At the RPBE + transition-state theory with a kT/h prefactor level, a Si dangling bond (backed by three Si, a model of the Pb1 centre) near the interface of Si4O5N2 on Si(001) (1.0 Å into the Si from interface 2, total charge 0, reaction: among the atoms of Si-F + H2O, a step that breaks Si-F and Si-O and forms Si-O and Si-F) (remark: one path at one site in one model; a more direct path may be much lower; not checked against measurements) shows a log10 of the forward rate per second (at 125 °C) of -16.8, a log10 of the forward rate per second (at 400 °C) of -4.4, a log10 of the reverse rate per second (at 125 °C) of -6.3 and a log10 of the reverse rate per second (at 400 °C) of 1.8. According to HSE06 + transition-state theory with a kT/h prefactor, a regular Al-O bond near the interface of Al2O3 on GaN(0001) (1.6 Å into the amorphous Al2O3 from interface 1, the Ga face, (0001), of GaN against Al2O3, total charge 0, reaction: among the atoms of Al-O + HF, a step that breaks O-Al, Al-O and O-Al and forms Ga-O, O-Al, O-Al, O-Al, Al-O and Al-F) (remark: one path at one site in one model; a more direct path may be much lower; not checked against measurements) has a log10 of the forward rate per second (at 125 °C) of 0.5, a log10 of the forward rate per second (at 400 °C) of 5.8, a log10 of the reverse rate per second (at 125 °C) of -2.8 and a log10 of the reverse rate per second (at 400 °C) of 3.9.